DFT results

DFT-r2SCAN run on substitutional Ru on the Co sublattice at the Σ5 (310)/[001] STGB in fluorite CoSi2, substituting for Co 1.1 Å from the boundary plane, one solute atom per 0.89 nm² (remark: not checked against measurements) finished: ΔE_seg from a substitutional site in bulk CoSi2 (negative = attractive) = -0.87 eV